{"compound": "4H-carborundum", "system": "Si on the C site next to an O interstitial (Si_C–O_i), 4H polytype, charge +1, spin 1/2, on the quasi-cubic site of C, about C1 symmetry, nucleus: Si with 1 O at 1.63 Å and 3 Si at 2.12 to 2.28 Å, part of the defect and with the most spin", "method": "DFT-HSE06", "remark": "this charge is never the stable one; the isotropic part lacks core polarization", "weakest principal silicon-29 hyperfine coupling [MHz]": -3.54, "²⁹Si principal hyperfine coupling constant (intermediate in magnitude) [MHz]": -6.37, "²⁹Si A-tensor eigenvalue of greatest magnitude [MHz]": -168}
{"compound": "diamond cubic elemental silicon", "space_group": "Fd-3m, cubic", "system": "substitutional In next to substitutional Te (In_Si–Te_Si), charge 0, spin 1/2, about C3v symmetry, nucleus: Si with 4 Si at 2.36 Å, 4.48 Å from the atom with the most spin, mean of 3 alike", "method": "DFT-HSE06", "remark": "the cell is far too small for this state; the isotropic part lacks core polarization", "weakest principal silicon-29 hyperfine coupling [MHz]": -21.6, "²⁹Si principal hyperfine coupling constant (intermediate in magnitude) [MHz]": -21.7, "²⁹Si A-tensor eigenvalue of greatest magnitude [MHz]": -21.8}